Calculated properties

Compound	Space group	System	Theory	Remark	Result
monoclinic ZrO2	P21/c	C on O's site next to Ge on Zr's site, in its lowest form at each charge	hybrid DFT (HSE06)	not checked against measurements	transition level above the valence band top at a hydrostatic volume change of -1.5% (+4/+2) 2.565 eV; transition level above the valence band top at a hydrostatic volume change of +1.5% (+4/+2) 2.584 eV; transition level above the valence band top at -2% biaxial strain in the (001) plane (+4/+2) 2.484 eV; transition level above the valence band top at +2% biaxial strain in the (001) plane (+4/+2) 2.640 eV; transition level above the valence band top at -1% strain under uniaxial stress along [100] (+4/+2) 2.532 eV; transition level above the valence band top at +1% strain under uniaxial stress along [100] (+4/+2) 2.598 eV
sinoite (disilicon dinitride oxide)	-	complex formed by a C atom occupying a N lattice site and a B atom occupying a Si lattice site, most favourable atomic arrangement for each defect charge	hybrid DFT (HSE06)	the supercell may bias an open shell's anisotropy; not checked against measurements	transition level above the valence band top at a hydrostatic volume change of -1.5% (0/-1) 1.616 eV; transition level above the valence band top at a hydrostatic volume change of +1.5% (0/-1) 1.403 eV; transition level above the valence band top at -2% biaxial strain in the (001) plane (0/-1) 1.925 eV; transition level above the valence band top at +2% biaxial strain in the (001) plane (0/-1) 1.217 eV; transition level above the valence band top at -1% strain under uniaxial stress along [100] (0/-1) 1.644 eV; transition level above the valence band top at +1% strain under uniaxial stress along [100] (0/-1) 1.376 eV
4H-carborundum	-	complex formed by an O atom occupying a C lattice site and a Ge atom occupying a Si lattice site, most favourable atomic arrangement for each defect charge	hybrid DFT (HSE06)	its two charges lie on unlike sites or axes; not checked against measurements	transition level above the valence band top at a hydrostatic volume change of -1.5% (+2/+1) 1.849 eV; transition level above the valence band top at a hydrostatic volume change of +1.5% (+2/+1) 1.763 eV; transition level above the valence band top at -2% biaxial strain in the (001) plane (+2/+1) 1.900 eV; transition level above the valence band top at +2% biaxial strain in the (001) plane (+2/+1) 1.507 eV; transition level above the valence band top at -1% strain under uniaxial stress along [100] in the most favourable orientation (+2/+1) 1.716 eV; transition level above the valence band top at +1% strain under uniaxial stress along [100] in the most favourable orientation (+2/+1) 1.695 eV
2H-aluminium nitride	-	complex formed by a Sc atom occupying an Al lattice site and an O atom occupying a N lattice site, most favourable atomic arrangement for each defect charge	hybrid DFT (HSE06)	not checked against measurements	transition level above the valence band top at a hydrostatic volume change of -1.5% (+1/0) 4.842 eV; transition level above the valence band top at a hydrostatic volume change of +1.5% (+1/0) 4.762 eV; transition level above the valence band top at -2% biaxial strain in the (001) plane (+1/0) 4.966 eV; transition level above the valence band top at +2% biaxial strain in the (001) plane (+1/0) 4.598 eV; transition level above the valence band top at -1% strain under uniaxial stress along [100] in the most favourable orientation (+1/0) 4.851 eV; transition level above the valence band top at +1% strain under uniaxial stress along [100] in the most favourable orientation (+1/0) 4.768 eV
zinc blende gallium monoarsenide	F-43m, #216	Fe atom occupying a Ga lattice site, most favourable atomic arrangement for each defect charge	hybrid DFT (HSE06)	a doubtful electronic state	transition level above the valence band top at a hydrostatic volume change of -1.5% (0/-1) 0.349 eV; transition level above the valence band top at a hydrostatic volume change of +1.5% (0/-1) 0.333 eV; transition level above the valence band top at -2% biaxial strain in the (001) plane (0/-1) 0.254 eV; transition level above the valence band top at +2% biaxial strain in the (001) plane (0/-1) 0.179 eV; transition level above the valence band top at -1% strain under uniaxial stress along [110] (0/-1) 0.281 eV; transition level above the valence band top at +1% strain under uniaxial stress along [110] (0/-1) 0.309 eV
β-gallium sesquioxide	-	complex formed by a Sn atom occupying a Ga lattice site and a Be atom occupying a Ga lattice site, most favourable atomic arrangement for each defect charge	hybrid DFT (HSE06)	the supercell may bias an open shell's anisotropy; not checked against measurements	transition level above the valence band top at a hydrostatic volume change of -1.5% (+1/0) 0.813 eV; transition level above the valence band top at a hydrostatic volume change of +1.5% (+1/0) 0.839 eV; transition level above the valence band top at -2% biaxial strain in the (001) plane (+1/0) 0.875 eV; transition level above the valence band top at +2% biaxial strain in the (001) plane (+1/0) 0.702 eV; transition level above the valence band top at -1% strain under uniaxial stress along [100] (+1/0) 0.854 eV; transition level above the valence band top at +1% strain under uniaxial stress along [100] (+1/0) 0.805 eV
zinc blende boron nitride	-	complex formed by a C atom occupying a N lattice site and a C atom occupying a B lattice site, most favourable atomic arrangement for each defect charge	hybrid DFT (HSE06)	not checked against measurements	transition level above the valence band top at a hydrostatic volume change of -1.5% (+1/0) 0.055 eV; transition level above the valence band top at a hydrostatic volume change of +1.5% (+1/0) 0.090 eV; transition level above the valence band top at -2% biaxial strain in the (001) plane in the most favourable orientation (+1/0) 0.033 eV; transition level above the valence band top at +2% biaxial strain in the (001) plane in the most favourable orientation (+1/0) 0.003 eV; transition level above the valence band top at -1% strain under uniaxial stress along [110] in the most favourable orientation (+1/0) 0.048 eV; transition level above the valence band top at +1% strain under uniaxial stress along [110] in the most favourable orientation (+1/0) 0.051 eV
zinc-blende GaP	F-43m	S on P's site next to a vacancy of Ga, in its lowest form at each charge	hybrid DFT (HSE06)	the spin is unsure; not checked against measurements	transition level above the valence band top at a hydrostatic volume change of -1.5% (0/-1) 0.537 eV; transition level above the valence band top at a hydrostatic volume change of +1.5% (0/-1) 0.564 eV; transition level above the valence band top at +2% biaxial strain in the (001) plane in the most favourable orientation (0/-1) 0.437 eV; transition level above the valence band top at -1% strain under uniaxial stress along [110] in the most favourable orientation (0/-1) 0.481 eV; transition level above the valence band top at +1% strain under uniaxial stress along [110] in the most favourable orientation (0/-1) 0.533 eV